Calculations on B on Nb's site in B-Nb2O5 (space group C2/c) with r2SCAN meta-GGA yield a Bader charge on B for defect charge state q = +3 of 2.43 e, a Bader charge on B for defect charge state q = +2 of 2.43 e and a Bader charge on B for defect charge state q = -2 of 2.44 e.